Calculated properties

When Ir9Fe2Cr (P-3m1) is calculated with BLYP, the DOS within ~0.4 eV of EF is 1.113 states/eV per atom, the spin polarization P close to the Fermi level is 17.29 % and the largest on-site spin moment is 2.536 μ_B.

We ran DFT (r2SCAN) on GaIn5S8 (I-4) (at 4 gigapascals) and found that its DOS within ~0.4 eV of EF is 0.215 states/eV per atom.

We ran hybrid DFT (HSE06) on AgCuAu2Sc2 (I4/mmm) and found that its DOS within ~0.4 eV of EF is 0.287 states/eV per atom.

When InAl2Ti6N3 (C2/m) is calculated with hybrid DFT (HSE06), the DOS within ~0.4 eV of EF is 0.331 states/eV per atom, the highest Gamma-point phonon wavenumber of the calculated cell is 631.6 1/cm and the mixing enthalpy with respect to R-3m Ti2InN and R-3m Ti2AlN is 3.481 meV/atom.

When AgNiSr2Si6 (Amm2) is calculated with optB86b-vdW, the DOS within ~0.4 eV of EF is 0.317 states/eV per atom.

We ran hybrid DFT (HSE06) on MoNb7Ta4 (I4/mmm) and found that its DOS within ~0.4 eV of EF is 1.059 states/eV per atom.

When WSi2 (Fmmm) is calculated with r2SCAN+SOC, the DOS within ~0.4 eV of EF is 0.101 states/eV per atom.

We ran DFT (LDA) on ZrYAs (I4/mmm) and found that its DOS within ~0.4 eV of EF is 0.769 states/eV per atom.

When TaNb5S6 (P-31m) (+3% biaxial strain in the (0001) plane) is calculated with TM, the DOS within ~0.4 eV of EF is 0.626 states/eV per atom and the avg. in-plane stress (+ = tension) is 8.217 GPa.

We ran HSE12 on Al4AsS3 (I4/mmm) and found that its DOS within ~0.4 eV of EF is 0.271 states/eV per atom and its highest Gamma-point phonon wavenumber of the calculated cell is 288.8 1/cm.

We ran MS2 on Ge5C (P2_1) and found that its DOS within ~0.4 eV of EF is 0.284 states/eV per atom.

We ran DFT (r2SCAN) on Sn3Sb2Se6 (P-31m) and found that its DOS within ~0.4 eV of EF is 0.139 states/eV per atom.

When TiN is calculated with rSCAN, the DOS within ~0.4 eV of EF is 0.412 states/eV per atom.

When CoTi (P4/mmm) (on the lattice of CoMn) is calculated with DFT (r2SCAN) (remark: doubtful), the DOS within ~0.4 eV of EF is 1.274 states/eV per atom and the spin polarization P close to the Fermi level is -26.02 %.

When Sc3Ni2Zn (P4/mmm) is calculated with N12, the DOS within ~0.4 eV of EF is 0.749 states/eV per atom.

When SnGeMo2O8 (Imm2) is calculated with SCAN (remark: not the ground state), the DOS within ~0.4 eV of EF is 0.149 states/eV per atom, the spin polarization P close to the Fermi level is 97.05 % and the largest on-site spin moment is 1.860 μ_B.

When Zn2NiPd3 (P4/mmm) is calculated with DFT (r2SCAN), the DOS within ~0.4 eV of EF is 0.488 states/eV per atom, the spin polarization P close to the Fermi level is -46.68 %, the highest Gamma-point phonon wavenumber of the calculated cell is 234.6 1/cm and the largest on-site spin moment is 0.875 μ_B.

When Na3EuBi2S6 (C2/m) is calculated with DFT-PBEsol, the DOS within ~0.4 eV of EF is 0.773 states/eV per atom, the spin polarization P close to the Fermi level is 76.75 %, the arithmetic mean of the Voigt and Reuss shear moduli is 24.09 GPa, the modulus of elasticity (Hill average) is 60.84 GPa, the largest on-site spin moment is 6.384 μ_B and the mixing enthalpy with respect to R-3m NaEuS2 and R-3m NaBiS2 is 6.319 meV/atom.

We ran optPBE-vdW on Cd6SeSTe4 (C2) and found that its DOS within ~0.4 eV of EF is 0.119 states/eV per atom.

We ran hybrid DFT (HSE06) on W2Ta2S7Se (P3m1) and found that its DOS within ~0.4 eV of EF is 0.346 states/eV per atom.

We ran DFT (r2SCAN) on TaHfS2Se2 (P2/m) and found that its DOS within ~0.4 eV of EF is 0.375 states/eV per atom.

When Al2ZnW (Fmmm) is calculated with HSE12s, the DOS within ~0.4 eV of EF is 0.057 states/eV per atom.

We ran DFT-PBEsol on Ta8AlGaGe2 (P422) (+1.2% biaxial strain in the (001) plane) and found that its DOS within ~0.4 eV of EF is 0.611 states/eV per atom and its avg. in-plane stress (+ = tension) is 4.512 GPa.

We ran vdW-DF-cx on AlPd3 (Immm) and found that its DOS within ~0.4 eV of EF is 0.532 states/eV per atom.